Computed values

According to r2SCAN, Ca,O-codoped wurtzite AlN with 4.17% of the cation sites occupied by Ca and 4.17% of the anion sites by O (zero stress, single Al$_{46}$Ca$_{2}$N$_{46}$O$_{2}$ SQS, homogeneous polarization switching via the nonpolar h-BN-like phase) (remark: not checked against measurements) has a switching barrier E$_{b}$ of 223.5 meV per formula unit, a reaction energy of polarization switching, E$_{final}$ − E$_{initial}$, without dopant rearrangement of 3.2 meV per formula unit and a ferroelectric polarization P$_{s}$ along c, half of the total reversal 2P_s of 129.1 μC/cm2.
According to r²SCAN+rVV10, polar orthorhombic (Pca21) HfO2 with Ti on 9.38% of the cation sites (stress-free, one quasi-random Hf29Ti3O64 cell, uniform polarization reversal through the tetragonal structure) (remark: not checked against measurements; the tetragonal structure is distorted) has a switching barrier E$_{b}$ of 67.8 meV per formula unit, a reaction energy of polarization switching, E$_{final}$ − E$_{initial}$, without dopant rearrangement of 2.8 meV per formula unit and a ferroelectric polarization P$_{s}$ along c, half of the total reversal 2P_s of 53.2 μC/cm2.
According to HSE06 on r²SCAN+rVV10 geometries, lanthanum- and germanium-doped Pca2_1 ZrO$_{2}$ with the two dopants on 6.25% and 3.12% of the cation sites respectively and 1.56% of the O sites vacant for charge compensation (unstressed, one Zr$_{29}$La$_{2}$GeO$_{63}$ SQS, uniform polarization inversion, polar → tetragonal → reversed polar) (remark: not checked against measurements; probably an upper bound) has a switching barrier E$_{b}$ of 26.3 meV per formula unit.
At the PBEsol level, wurtzite Al$_{0.75}$Sc$_{0.25}$N with charge-compensating vacancies on 4.17% of cation sites and 4.17% of N sites (0 GPa, one Al$_{34}$Sc$_{12}$N$_{46}$ quasirandom supercell, lowest of the unconstrained ferroelectric switching paths found, 48 formula units) (remark: not checked against measurements) shows a switching barrier E$_{b}$ of 50.8 meV per formula unit.